Simulation summary

| crystal | space group | theory | V/N [A^3/atom] |
|---|---|---|---|
| Sr2CrF6 | No. 64 | GGA-PBEsol | 15.1 |